DFT results

O6PbTaY [No. 14]; r2SCAN; volume: 12.9 Å³ per atom
Na2Fe2GeO6 [P43]; r2SCAN+U; volume: 14.8 Å³ per atom
InO6TeTl [No. 150]; r2SCAN; volume: 12.9 Å³ per atom
B2FeMn [No. 26]; r2SCAN; volume: 8.3 Å³ per atom
Hf7CuAl [Cmmm]; r2SCAN; volume: 20.2 Å³ per atom
GaN5Ti2Zn2 [No. 9]; r2SCAN; volume: 11.9 Å³ per atom